Calculated properties

Ru(0001) slab with an ordered (2×2) overlayer of O adatoms in threefold hcp positions (¼ monolayer), surface Ru atom (bonded to 9 Ru, and to N of the adsorbate; 1.2 Å below the adsorbate-free surface's top heavy atom) beside reacted NF3 (split into FN (on Ru) and 2 × F (on Ru)), 0.99 nm⁻² coverage by RPBE ΔSCF on r2SCAN+rVV10 geometries (remark: its lab check passed, but had no case like this; other products may be lower) -> core-level Ru 3d5/2 binding energy (from the Fermi level, calibrated to one measured line) 279.69 eV, core-level Ru 3d5/2 binding-energy shift (relative to the substrate's own line) -0.30 eV
clean RuAl(110), surface Ru atom (bonded to H, 6 Al and 4 Ru, and to C of the adsorbate; level with the adsorbate-free surface's top heavy atom) beside reacted HfCp(NMe2)3 (split into C11H22HfN3 (on Al and Ru) and H (on Ru)), 1.00 nm⁻² coverage by RPBE ΔSCF on r2SCAN+rVV10 geometries (remark: its lab check passed, but had no case like this; its calibration, in a metal, may not carry over; other products may be lower) -> core-level Ru 3d5/2 binding energy (from the Fermi level, calibrated to one measured line) 278.68 eV